r2SCAN+rVV10 gives P63/mmc MoS2(0001) on P42/mnm MgF2(101) a work of separation of 0.290 J m-2, a shortest distance across the interface of 2.98 Å and an interface dipole potential step ΔV of -0.0647 eV. r2SCAN+rVV10 predicts that the RbH(100)/ZnTe(110) interface, coincidence cell 2 has a work of separation of 0.161 J m-2, a shortest distance across the interface of 3.63 Å and an interface dipole potential step ΔV of -0.569 eV. r2SCAN+rVV10 predicts that Mo(110) bonded to Al₂O₃(11−20) (corundum type) (remark: this method failed a lab check: a work of adhesion's change between two substrates) has a work of separation of 2.11 J m-2, a metal–substrate work of adhesion Wa (not exceeding 2σ_metal) of 2.11 J m-2 and a wetting angle θ of 112 °. r2SCAN+rVV10 gives the Cu(111)/Ga₂Se₃(010) interface (remark: this method failed a lab check: work of separation) a work of separation of 1.33 J m-2. r2SCAN+rVV10 gives the ZrS₃(001)/CuGaS₂(110) interface a work of separation of 0.314 J m-2, a shortest distance across the interface of 2.37 Å and an interface dipole potential step ΔV of -0.626 eV. r2SCAN+rVV10 gives the PdS(001)/BaSnO₃(100) interface a work of separation of 1.23 J m-2, a shortest distance across the interface of 2.08 Å and an interface dipole potential step ΔV of 0.626 eV. r2SCAN+rVV10 gives the TiAlN₂(001) [rock salt (100)]/tetragonal BaTiO₃(100) interface (remark: this method failed a lab check: work of separation) a work of separation of 4.14 J m-2. r2SCAN+rVV10 predicts that Pm-3m ScAl3(100) on Pa-3 MgSe2(100) (remark: this method failed a lab check: work of separation) has a work of separation of 1.87 J m-2. r2SCAN+rVV10 predicts that Mg(0001) bonded to C-terminated ζ-Fe2N-type W₂C(110) has a work of separation of 2.38 J m-2, a metal–substrate work of adhesion Wa (not exceeding 2σ_metal) of 1.33 J m-2, a wetting angle θ of 0 ° and an interface distance d_int of 1.77 Å. r2SCAN+rVV10 gives P42/nmc ZrO2(100) on P2/c InTaO4(110) a work of separation of 3.24 J m-2, a shortest distance across the interface of 1.99 Å and an interface dipole potential step ΔV of -0.912 eV. r2SCAN+rVV10 gives the ErNiSb(110)/Te(10-10) interface a work of separation of 1.35 J m-2, a shortest distance across the interface of 2.44 Å and an interface dipole potential step ΔV of -0.491 eV. r2SCAN+rVV10 predicts that bilayer CuC2S2O6F6 has a work of separation of 0.170 J m-2, an interlayer shear stiffness of 12.3 GPa/nm and an interlayer gap measured between outermost atom centers of 2.38 Å. r2SCAN+rVV10 predicts that F-43m ZnTe(110) on I-42d CuAlSe2(101) has a work of separation of 0.489 J m-2, a shortest distance across the interface of 2.45 Å and an interface dipole potential step ΔV of -0.154 eV. r2SCAN+rVV10 gives the CoPt(001)/WO₃(001) interface (remark: this method failed a lab check: work of separation) a work of separation of 1.60 J m-2. r2SCAN+rVV10 predicts that the hexagonal C(0001)/Ca₂Si(001) interface (remark: this method failed a lab check: work of separation) has a work of separation of 0.508 J m-2. r2SCAN+rVV10 predicts that the ScVO₄(101)/HgCdTe₂(100) [zincblende (110)] interface has a work of separation of 0.341 J m-2, a shortest distance across the interface of 2.45 Å and an interface dipole potential step ΔV of -0.453 eV. r2SCAN+rVV10 predicts that the Ta(111)/SrF₂(111) interface (remark: this method failed a lab check: work of separation) has a work of separation of 0.894 J m-2. r2SCAN+rVV10 predicts that the Au(111)/NbRuSb(110) interface (remark: this method failed a lab check: work of separation) has a work of separation of 2.65 J m-2. r2SCAN+rVV10 predicts that the CaIn₂P₂(0001)/hexagonal MoTe₂(0001) interface has a work of separation of 0.753 J m-2, a shortest distance across the interface of 3.02 Å and an interface dipole potential step ΔV of -0.00946 eV. r2SCAN+rVV10 gives the TmN(100)/GaO₂H(100) interface a work of separation of 0.939 J m-2, a shortest distance across the interface of 1.03 Å and an interface dipole potential step ΔV of -0.695 eV. r2SCAN+rVV10 predicts that the BaCu₂O₂(100)/Ag₂SO₄(001) interface, coincidence cell 2 has a work of separation of 1.09 J m-2, a shortest distance across the interface of 1.96 Å and an interface dipole potential step ΔV of -1.93 eV. r2SCAN+rVV10 gives the PdTe₂(0001)/Co₂FeAl(111) interface a work of separation of 3.24 J m-2, a shortest distance across the interface of 2.55 Å and a work function of PdTe₂ minus that of Co₂FeAl of 0.821 eV. r2SCAN+rVV10 predicts that the TlInSe₂(100)/ZnSe(111)B interface, coincidence cell 2 has a work of separation of 0.499 J m-2, a shortest distance across the interface of 2.39 Å and an interface dipole potential step ΔV of -0.475 eV. r2SCAN+rVV10 predicts that the HfRu(110)/cubic TaN(100) interface has a work of separation of 3.64 J m-2, a shortest distance across the interface of 2.38 Å and a work function of HfRu minus that of TaN of 1.36 eV.